When a GaCu₂Ni₃(010) slab (Cmmm) (10.9 Å film) is calculated with PBEsol, the work function φ is 4.8 eV.
We ran r²SCAN on a neutral W vacancy (V_{W}) (site 2 of 3) in W₃Ta₂S₉Se (R3m) (45-atom cell) and found that its density of electronic states g(E) within roughly 0.4 eV on either side of the Fermi level is 0.286 states/eV per atom.
When an AlRu₆Ti₅(001) slab (Immm) (6.4 Å film) is calculated with HSE12s, the work function φ is 4.7 eV.
When W substituting for Mg (3-fold site) in Mg3BN3 (P63/mmc) (1 in 24) is calculated with r2SCAN+rVV10 (remark: doubtful: the moment doesn't fit the electron count, so bands are partly filled on this k-mesh), the net spin magnetic moment per cell is 1 μ_B and the max. atomic spin moment ms is 0.544 μ_B.
We ran r²SCAN on the (101) surface of CrCo5Al4 (P4/mmm) (11.1 Å film) (remark: doubtful) and found that its work function φ is 4.1 eV.
We ran PBEsol on Ge5SnSiC (Cm) and found that its volume is 21 Å^3/atom.
We ran HSE06 on a Cu₂MgSiSe₃Te(010) slab (Cm) (8.2 Å film) and found that its CBM depth below vacuum is 3.6 eV.
When a neutral Th interstitial in Rb2CaThSe4 (P2/m) (32-atom cell) is calculated with PBEsol (remark: doubtful: the moment doesn't fit the electron count, so bands are partly filled on this k-mesh), the calculated widest DOS gap near the Fermi level EF is 1.876 eV and the calculated gap between the highest occupied and lowest unoccupied levels is 0.000 eV.
We ran PBEsol on a substitutional Ir impurity at the Ca site (Ir_{Ca}) in V₂CaO₅ (P2₁/m) (1 in 4) (remark: doubtful: it relaxed to a cell whose proportions differ from the given one's by over 8%) and found that its net spin magnetic moment per cell is 0.613 μ_B and its max. atomic spin moment ms is 0.679 μ_B.
We ran PBEsol on Na2TeF6 (P312) (remark: doubtful) and found that its me* is 1.61 m_e.
We ran HSE06 on ordered Mg₀.₂₅Hg₀.₇₅S (P4̄m2) (remark: doubtful: two programs disagree under PBEsol) and found that its volume is 25 Å^3/atom.
We ran PBEsol on a substitutional Mo impurity at the Ti site (Mo_{Ti}) in tetragonal TiSrO₃ (I4/mcm) (1 in 8) (remark: doubtful) and found that its ΔE_sub is 3.8 eV.
When CuI (P-3m1) is calculated with LDA, the calculated electronic band gap is 1.4 eV. Experiment gives CuI (sphalerite, F-43m) a band gap of 3.06 eV (298 K).
When neutral antisite Al on the W sublattice (Al_{W}) in AlWNb₆ (Pm3̄) (32-atom cell, from the pure elements) is calculated with MACE-MPA-0 (machine-learned potential), the ΔEf is -0.7 eV.
When a neutral Se vacancy (next to 2 As) in BaAs2Te2Se6 (P-1) (33-atom cell, from the pure elements) is calculated with PBEsol, the ΔEf is 1.1 eV.
We ran HSE06 on Sn6Ge14As (Cm) (middle pair) and found that its density of electronic states g(E) within roughly 0.4 eV on either side of the Fermi level is 0.170 states/eV per atom.
When a substitutional Fe impurity at the Mo site (Fe_{Mo}) in RhMo₂Ta₃ (P4/mmm) (1 in 8) is calculated with PBEsol, the density of electronic states g(E) within roughly 0.4 eV on either side of the Fermi level is 0.657 states/eV per atom, the spin polarization around the Fermi energy is 1.47 %, the net spin magnetic moment per cell is 0.147 μ_B and the max. atomic spin moment ms is 0.234 μ_B.
We ran r²SCAN on a substitutional Y impurity at the Zr site (Y_{Zr}) (6-fold site) in AlZr₃C₂ MAX phase (P6₃/mmc) (1 in 18) and found that its ΔE_sub is 1.5 eV.
We ran HSE06 on a Ce₂N₂Se(101̄1) slab (P3̄m1) (12.1 Å film) and found that its calculated Eg^dir is 1.582 eV.
When an ordered PdIn₀.₅Al₀.₅(110) slab (P4/mmm) (13.0 Å film) is calculated with HSE06 (remark: doubtful: it includes the strain energy of another functional's geometry), the surface energy σ is 1.1 J m⁻².
We ran HISS on a PdCrP(101̄0) slab (P6̄2m) (5.5 Å film) and found that its density of electronic states g(E) within roughly 0.2 eV on either side of the Fermi level is 0.243 states/eV per atom, its spin polarization around the Fermi energy is 36.35 % and its max. atomic spin moment ms is 3.718 μ_B.
We ran HSE06+D3 on LaH₂Br (C2/m) and found that its lattice parameter along the a axis is 6.964 Å, its unit-cell parameter b is 4.022 Å, its lattice parameter c is 10.94 Å, its D_calc is 4.898 g/cm3, its average nearest-neighbor distance ⟨dNN⟩ is 2.523 Å and its mean interatomic distance between bromine and its 7 nearest neighbouring atoms is 3.110 Å.
We ran r2SCAN-L on a substitutional Cd impurity at the Mg site (Cd_{Mg}) in AgAuMg₂ (P4/mmm) (1 in 16) and found that its density of electronic states g(E) within roughly 0.4 eV on either side of the Fermi level is 0.283 states/eV per atom.
When neutral antisite In on the As sublattice (In_{As}) in GaIn₂AsSb₂ (P4̄m2) (24-atom cell, from the pure elements) is calculated with HSE06 (remark: doubtful: it includes the strain energy of another functional's geometry), the ΔEf is 2.2 eV.
When a thin film exposing the (101̄1) face of Sr₇Ba₂ (about 10 Å thick ({811} on the underlying cubic axes), with Y for the outermost Sr) is calculated with HISS, the calculated electronic band gap is 0.0 eV.
When a substitutional Bi impurity at the Sn site (Bi_{Sn}) in Sn₂GeS₂Se₄ (C2/m) (1 in 6) is calculated with vdW-DF2 (remark: doubtful: it includes the strain energy of another functional's geometry), the ΔE_sub is 0.7 eV.
We ran rev-vdW-DF2 on Sb8SeS5Te6 (Cm) and found that its mean interatomic distance between selenium and its 3 nearest neighbouring atoms is 2.848 Å and its mean interatomic distance between sulfur and its 3 nearest neighbouring atoms is 2.729 Å.
When Y2ZnIn (P4/mmm) is calculated with HSE06, the density of electronic states g(E) within roughly 0.2 eV on either side of the Fermi level is 0.520 states/eV per atom and the mean carrier speed at the Fermi energy is 4.579 10⁵ m/s.
When Co₂LaSiN (Cmcm) is calculated with LDA, the net magnetic moment μ is 0.2 μ_B/atom.
We ran HSE06 on NdH₂O₂Cl (P2₁/m) and found that its net magnetic moment μ is 0.5 μ_B/atom.
We ran PBEsol on Cr substituting for Fe in a sheet of Fe2Ga2S5 (1 in 8) (remark: not the ground state) and found that its work function φ is 3.8 eV.
When a neutral S vacancy (site 3 of 4) in Y2MnS4 (Cmc21) (28-atom cell) is calculated with PBEsol+DMFT (remark: not the ground state), the maximum dynamically screened moment of a d shell in the paramagnetic state is 4.779 μ_B and the maximum instantaneous local moment of a d shell is 4.802 μ_B.